Simulation summary

We ran DFT (r2SCAN) on Zr on La's site next to a vacancy of La in hexagonal La2O3 (P-3m1) (charge -2) (remark: such values missed their lab check) and found that its initial-state O 1s binding-energy shift from the perfect crystal (one atom 3.7 Å from the defect's centre, the lower in value of 2 sorts there) is -0.46 eV, its initial-state O 1s binding-energy shift from the perfect crystal (one atom 3.7 Å from the defect's centre, the higher in value of 2 sorts there) is -0.25 eV, its initial-state O 1s binding-energy shift from the perfect crystal (one atom 3.8 Å from the defect's centre) is 0.20 eV, its initial-state O 1s binding-energy shift from the perfect crystal (one atom 4.1 Å from the defect's centre) is -0.16 eV, its initial-state O 1s binding-energy shift from the perfect crystal (one atom 4.2 Å from the defect's centre) is -0.55 eV and its initial-state O 1s binding-energy shift from the perfect crystal (one atom 4.7 Å from the defect's centre, the lower in value of 2 sorts there) is -0.39 eV.
We ran DFT (r2SCAN) on the S<sub>O</sub>–Li<sub>Ga</sub> pair in β-gallium oxide (C2/m) (defect charge +2, 6-fold Ga site (Ga–O 1.94–2.07 Å) and 4-fold O site (O–Ga 1.87–2.07 Å)) (remark: such values missed their lab check) and found that its initial-state O 1s binding-energy shift from the perfect crystal (one atom 4.0 Å from the defect's centre) is 0.79 eV.